DFT results

Formula; Symmetry; System; Functional; Remark; Result; measured
GeSc2Se2Te2; R3m; -; rVV10; -; "unit cell dimension a 3.991 angstrom; c 41.37 angstrom"; -
In2Ga2P3As; R3m; Se substituting for P (next to 3 Ga and 1 In), 1 in 12; LDA; doubtful: it includes the strain energy of another functional's geometry; substitution energy 0.14 eV; -
Cs12O2Br5Cl3; R32; -; r2SCAN; -; ΔHf -1.90 eV/atom; -
GaIn2As3; I-4m2; As-site Se (next to 2 Ga and 2 In), 1-in-15 replacement; PBE; doubtful: it includes the strain energy of another functional's geometry; substitution energy -0.02 eV; -
ScNaO2; R-3m; Na-site Cd, +4.5% (0001) epitaxial strain, dopant fraction 1/7; PBEsol; doubtful; "net magnetic moment of the simulation cell (spin only) 0.484 μ_B; highest spin magnetic moment among all atomic sites 0.129 μ_B"; -
ordered Sc0.75Al0.25N; R-3m; (11-20) slab, 4.7 Å thick; SCAN; doubtful: it includes the strain energy of another functional's geometry; surface energy γ 3.20 J m⁻²; -
MnCs2S2; Ibam; -; PBEsol+U; -; highest spin magnetic moment among all atomic sites 4.246 μ_B; -
GaAs; -; (110) slab, 14.2 Å thick; PBE+D3(BJ); doubtful: it includes the strain energy of another functional's geometry; surface energy γ 0.80 J m⁻²; surface energy = 0.86 J/m² (zinc-blende, (110) face)
GaLu3O6; R-3; neutral vacancy on the Ga sublattice (site 2 of 2), relative to the pure elements, supercell of 40 atoms; r2SCAN; -; defect formation enthalpy ΔHf 9.89 eV; -
MgSe; -; (11-20)-oriented slab, thickness ~8 Å, S replacing the outermost Se atoms; PW91; -; E_vac − E_VBM 6.48 eV; -
ordered AlP0.5As0.5; R3m; neutral vacancy on the P sublattice, 28-atom supercell under +1.2% (0001) biaxial strain ({111} of the parent cubic lattice), pure-element chemical potentials; MACE-MPA-0 (machine-learned potential); -; defect formation enthalpy ΔHf 3.71 eV; -
CdPbSSe; R3m; (11-20) slab, 4.1 Å thick; PBE; -; surface energy γ 0.14 J m⁻²; -